- LiCoBO3 in P-1, kelvin: 600: PBEsol+DMFT at 600 K DMFT average long-lived local moment per Co atom 2.9 μB
- AgIr(PO4)2 in P-1: DFT-HSE06 site magnetic moment (max.) 0.53 μB, J_s 0.00 T, energy gain of the FM state over the most stable alternative spin configuration -16 meV per magnetic atom